[r2SCAN meta-GGA] amorphous 3:1:1 indium-gallium-zinc oxide, In atom (bonded to 4 O and 1 H; to 5 O without the defect; 1.99 Å from the defect) at interstitial H (charge -1; as H on metal; nearest metals In at 1.9 Å, In at 2.0 Å, In at 2.7 Å, Zn at 2.9 Å and In at 3.2 Å) (remark: such values missed their lab check, which had only other elements; a learned potential made the glass; usually not the lowest form at this charge; includes a lasting rearrangement of the glass; the sign means little, as η is near 1): C_Q(¹¹⁵In) = -217 MHz, electric field gradient asymmetry parameter = 0.95
[HSE06 hybrid DFT] nitrogen incorporated in place of oxygen in a low-density amorphous InGaZnO4 network (mass density 4.75 g/cm³), at an O site originally bonded to Ga at 1.86 Å, Zn at 1.96 Å, Zn at 2.00 Å, Zn at 2.07 Å (remark: a learned potential made the glass; not checked against measurements, and a related check on crystals missed; a single hole may be bound too weakly; one site in one model): (+1/0) CTL below the CBM = 1.44 eV, (0/-1) CTL below the CBM = 1.09 eV, (+1/0) CTL above the VBM = 0.80 eV, (0/-1) CTL above the VBM = 1.15 eV
[DLPNO-CCSD(T)/CBS//B3LYP-D4 plus ωB97M-V/SMD solvation with no outer waters and a literature proton hydration energy] the aqueous equilibrium CH2N4 ⇌ CHN4⁻ + H⁺, ligand, in any protonation state: tetrazolate (remark: the same calculation in ωB97M-V/SMD missed its lab check; the method's mean absolute error on like measurements is 3.2 log units): acidity constant pK_a at 25 °C = 7.2
[PBEsol on HSE06 geometries] zincblende Si0.5Ge0.5, phosphorus–vacancy complex (P(Ge)–V(Si)), an ordered alloy, charge -1, spin 1, about C3v symmetry, nucleus: Si with 4 Ge at 2.40 to 2.41 Å, 2.41 Å from the atom with the most spin, mean of 3 alike (remark: the ground state is unsure; the isotropic part lacks core polarization): ²⁹Si isotropic hf coupling (Axx + Ayy + Azz)/3 = -4.00 MHz, anisotropic ²⁹Si hyperfine constant b (A∥ = a + 2b) = -0.94 MHz
[rev-vdW-DF2] Cl adlayer on the mixed Si/Ti-terminated Ti5Si3(0001) surface, 1.44 nm² cell (remark: not checked against measurements; the surface itself rearranges; the program warned about an electronic state): ΔEf per adsorbate at 9.7 nm^-2 vs. Cl2(g), mean = -2.12 eV
[ωB97M-V//r2SCAN+rVV10] SiCl4 adsorbed on Si(111), with one OH on each top Si atom, coverage 0.87 per nm², intact (remark: not checked against measurements; an idealized termination): energy of adsorption, negative when adsorption is favorable = -0.35 eV
[RPBE ΔSCF on r2SCAN+rVV10 geometries] Ru(0001), with a quarter layer of O in hcp hollows (2×2), Cl atom (bonded to 3 Ru of the surface) of reacted HCl (split into Cl (on Ru) and H (on Ru)), coverage 0.99 per nm² (remark: not checked against measurements; other products may be lower): Cl 2p3/2 core-level shift (CLS) from Cl bound to H in gas-phase HCl after conversion to the vacuum scale by adding the adsorbate-free surface's work function = -3.77 eV
[HSE06 on r2SCAN+rVV10 geometries] 180° wall between polar domains on the (10-10) plane of wurtzite InN, the zigzag inversion boundary IDB* (remark: not checked against measurements): domain wall energy density = 201.1 mJ/m², domain-wall migration barrier per unit area = 366.8 mJ/m²
[binary-encounter-Bethe (BEB) theory on Hartree-Fock orbitals with an ωB97M-V threshold] gaseous (SiMe2OMe)2O, name: 1,3-dimethoxytetramethyldisiloxane (remark: not checked against measurements): total electron impact ionisation cross-section at 70 eV = 26.0 Å², total electron impact ionisation cross-section at 100 eV = 25.7 Å², total electron impact ionisation cross-section at 200 eV = 20.8 Å², total electron impact ionisation cross-section at 500 eV = 12.4 Å², total electron impact ionisation cross-section at 1000 eV = 7.54 Å²
[ωB97M-V/SMD//B3LYP-D4 with 12 explicit outer waters] ligand substitution in aqueous medium ([Zr(OH)4(H2O)2] + C2H6O2 ⇄ [Zr(C2H5O2)(OH)3(H2O)] + 2 H2O), ligand, in any protonation state: ethylene glycol (remark: not checked against measurements, and ωB97M-V/SMD's mean absolute error on binding constants is 1.8 log units): log_10 K (25 °C) = 1.4, standard-state reaction Gibbs free energy (25 °C) = -8.1 kJ/mol
[a collision-limit estimate on ωB97M-V//PBE0-D3(BJ)] the gas-phase reaction [WH5]2 → 2 WH5 (remark: not checked against measurements; unsure, as CCSD(T) disagrees): log10(k∞,max/s⁻¹) at 200 °C = -18.9, log10(k∞,max/s⁻¹) at 300 °C = -12.2, log10(k∞,max/s⁻¹) at 400 °C = -7.5
[rev-vdW-DF2] reaction CNH* → NH* + C* on Si-terminated ZrSi2(021) (axes c < a < b) (remark: not checked against measurements): surface reaction energy ΔE, each adsorbate in its own cell = -1.45 eV
[scalar-relativistic r2SCAN] isolated neutral As–Sr atom pair, lowest electronic state found, classical scattering by the repulsive part of the potential, by centre-of-mass energy (remark: not checked against measurements): momentum transfer cross-section σmt at a collision energy of 100 eV = 4.58 Å², momentum transfer cross-section σmt at a collision energy of 300 eV = 2.75 Å², momentum transfer cross-section σmt at a collision energy of 1000 eV = 1.46 Å², momentum transfer cross-section σmt at a collision energy of 3000 eV = 0.771 Å²
[DD-RSH-CAM] orthorhombic Ta3N5 (space group #63), chromium interstitial defect (Cr(i)) (remark: a lower state may be missing; less sure for a partly filled d or f shell; this method missed its lab check): (+3/+2) CTL above the VBM = 0.75 eV, (+3/+2) CTL below the CBM = 1.55 eV
[PBE0-D3(BJ)//ωB97X-D3(BJ)] gaseous BeF, name: beryllium monofluoride (remark: not checked against measurements): vertical ionization potential = 9.26 eV, adiabatic ionization potential = 9.20 eV, vertical first electron affinity = 0.94 eV, AEA = 0.97 eV, anion vertical detachment energy = 1.00 eV
[r2SCAN+rVV10] Mn 3-mer on clean Ge(100) reconstructed p(2×2) with buckled dimers, lowest form found, including any reaction with the surface (remark: this method missed its lab check; may include a change of the surface itself; an atom lies within the surface; it reacts with the surface, and a lower structure may well be missing): cluster binding energy per atom with respect to atoms in vacuum (> 0 if bound) = 2.95 eV